Computed values

- gaseous CoH(cod), name: (1,5-cyclooctadiene)hydridocobalt: binary-encounter-Bethe (BEB) theory on Hartree-Fock orbitals with an ωB97M-V threshold (remark: not checked against measurements; a ground state's spin is unsure) total electron-impact ionization cross section at 50 eV 20.3 Å², total electron-impact ionization cross section at 70 eV 21.8 Å², total electron-impact ionization cross section at 100 eV 21.6 Å², total electron-impact ionization cross section at 200 eV 17.7 Å², total electron-impact ionization cross section at 500 eV 10.8 Å², total electron-impact ionization cross section at 1000 eV 6.65 Å²
- cubic trimolybdenum silicide in Pm-3n, vacancy-mediated migration of chromium, replacing molybdenum, with a molybdenum-site vacancy as its partner: optB86b-vdW on r2SCAN geometries (remark: not checked against measurements) solute-vacancy binding energy (positive if they attract) 0.02 eV